Calculated properties

With HSE06 hybrid DFT, we obtain for a Si dangling bond (backed by two Si and one Ge, a model of the Pb1 centre) with Sb in place of the Si near the interface of SiO2 layer on Si0.75Ge0.25(001) strained to match silicon in-plane (1.0 angstroms inside the Si0.75Ge0.25 from interface 1) (remark: one site in one model; not checked against measurements) a passivation reaction energy (negative if exothermic) exchanging atoms with rhombohedral Sb and Si (Fermi level at mid-gap of Si0.75Ge0.25) of -0.74 eV.

Calculations on a Ga atom (bonded to 4 O at 1.85 to 1.88 Å) in amorphous 1:3:2 indium-gallium-zinc oxide (melt-quench model no. 6, without defects) with r2SCAN with semicore states (remark: such values missed their lab check; a learned potential made the glass) yield a ⁷¹Ga quadrupole coupling C_Q (eQV_zz/h) of -12.4 MHz.

With r2SCAN meta-GGA, we obtain for Al-site Mg at the 90° As-core Shockley partial in AlAs (space group F-43m) (Burgers vector 1/6⟨112⟩, line along ⟨110⟩, glide plane (111), core structure: glide set, with the double-period reconstruction, one defect per 16.1 Å of line) a shortest interatomic distance from Mg in the bulk crystal (charge state -1) of 2.55 angstrom and a Löwdin charge of Mg in the bulk, charge state -1 of 1.44 e.

Calculations on the band of the symmetric Co-Mo stretch of Mo bonded to Cl, four Co and two O (mixed with the motion of the slab's own bonds; one mode per cell) at the reacting site after the step MoO2Cl2 → MoO2Cl* + Cl* on bare cobalt (0001) substrate (supercell cross-section 0.8 nm²) with DFT (PBEsol) (remark: such values missed their lab check in r2SCAN+rVV10; the product may have lower forms; less sure, as it couples to atoms that were held) yield a harmonic normal-mode frequency of 315 cm⁻¹.

With HSE06 on r2SCAN geometries, we obtain for Ti-doped Ge (Fd-3m, 3.4×10²⁰ cm⁻³, 0.781 at.% substitutional Ti) (neutral dopants arranged periodically, fixed undoped r2SCAN cell, without spin-orbit interaction, Ec evaluated at L) (remark: not checked against measurements) an Ec(Γ) − E_CBM in the undoped host of -0.041 eV, a change with doping in the energy of the zone-centre valley relative to the conduction band edge of 0.008 eV, an energy above the CBM of the electron valley 0.81 of the way from the zone center to X, without doping of 0.322 eV and a shift in CB valley position relative to EC after doping, at 0.81 of the distance from the zone center to X of -0.180 eV.

Calculations on an O atom (bonded to 1 In and 3 Zn at 1.91 to 2.19 Å) in amorphous 1:1:2 indium-gallium-zinc oxide (melt-quench model no. 8, without defects) with r2SCAN with semicore states (remark: such values missed their lab check; a learned potential made the glass) yield an electric quadrupole coupling constant C_Q of the O-17 nucleus of 1.19 MHz.

Calculations on a La-on-Zr substitution neighboring a C-on-O substitution in monoclinic ZrO2 (space group P21/c) (charge -1, at a 4-fold site of O, C1 symmetry, local vibrational mode: the only one, an asymmetric Zr-C-Zr stretch) with PBEsol at r2SCAN's lattice (remark: its lab check passed, but had no case like this) yield a mode frequency (harmonic) of 849 cm⁻¹.

Calculations on interstitial C near the interface of SiO2 on 4H-SiC(1-100) (1.2 Å into the amorphous SiO2 from interface 2, bonded to 1 C + 3 Si at charge +2, bonded to 4 Si at charge -2) with r2SCAN meta-GGA (remark: one site in one model; includes a wider rearrangement of the stack; its rebonding leaves an atom further out short of a bond; the defect moves or rebonds away from this site; not converged with the cell's size; its depth differs with its charge; the same calculation in HSE06 missed its lab check) yield a Hubbard U of the defect level, U_eff, with q = +1 as the middle charge state of 1.10 eV.

Calculations on a C atom (in C6MoO5; bonded to Mo, and to 3 Al of the surface) of reacted Mo(CO)6 (split into C6MoO5 (on Al) and O (on Al)) on bare Al(111) slab (areal coverage of 0.91 per square nanometer) with r2SCAN ΔSCF on r2SCAN+rVV10 geometries (remark: its lab check passed, but had no case like this; other products may be lower) yield an EB(C 1s) (EF = 0, calibrated to one experimental line) of 281.37 eV.

With HSE06 hybrid DFT, we obtain for interstitial B in cubic Y2O3 (remark: a lower state may be missing; a charge may not be stable; the carriers may be the host's own; a further charge may be stable; this method missed its lab check) a lowest stable defect charge state of -3 e.

With HISS, we obtain for Tc on Ti's site in rutile TiO2 (space group P42/mnm) (net spin 3 μB at charge -2 and 4 μB at charge -3) (remark: depends on the cell's size) a generalized coordinate change ΔQ, charge states -2/-3 of 1.30 amu^½ Å and a largest atomic displacement between the -2 and -3 charge states of 0.11 angstrom.

With r2SCAN meta-GGA, we obtain for wurtzite CdSe (P63mc) with Cl on 6.25% of the Se sites (1.1×10²¹ cm⁻³) (periodic array of neutral dopants, at the undoped r2SCAN+rVV10 lattice) (remark: not checked against measurements) a difference in Fermi level depth in the conduction band (with SOC minus without, undoped host, rigid bands, equal electron count) of 0.001 eV.

Calculations on cleavage along the (001) plane of CuAu (space group P4/mmm) (CuAu-type (L1₀) structure) with r2SCAN meta-GGA (remark: this method missed its lab check; leaves out plastic flow and lattice trapping) yield a Griffith fracture toughness K_Ic (min. over crack front orientations) of 0.442 MPa m^0.5 and a Griffith fracture toughness K_Ic (max. over crack front orientations) of 0.508 MPa m^0.5.

With G0W0@ωB97X-D3(BJ)//ωB97X-D3(BJ), we obtain for gaseous RuO2F2 (name: difluorodioxoruthenium) (remark: not checked against measurements) an ionization energy of occupied level 1, counted from the highest, degenerate levels grouped of 11.3 eV, an ionization energy of occupied level 2, counted from the highest, degenerate levels grouped of 13.8 eV, an ionization energy of occupied level 3, counted from the highest, degenerate levels grouped of 14.1 eV, an ionization energy of occupied level 4, counted from the highest, degenerate levels grouped of 14.5 eV, an ionization energy of occupied level 5, counted from the highest, degenerate levels grouped of 14.7 eV and an ionization energy of occupied level 6, counted from the highest, degenerate levels grouped of 14.9 eV.

Calculations on interstitial H neighboring a Nb-on-Hf substitution in m-HfO2 (charge 0, atom: Nb with 1 H at 1.70 Å and 7 O at 1.96 to 2.29 Å, part of the defect) with PBEsol ΔSCF on r2SCAN geometries (remark: such values missed their lab check, which had only other elements) yield a Nb 3d core-level shift with respect to Nb_Hf in the +1 charge state of -1.22 eV.

Calculations on the gas-phase exchange reaction between SiH2I2 and Si(CH3)3N(CH3)2 to form SiH2IN(CH3)2 + SiI(CH3)3 with ωB97M-V//ωB97X-D3(BJ) (remark: not checked against measurements) yield an enthalpy of the singlet transition state relative to the separated reactants at 298 K of 86.5 kJ/mol.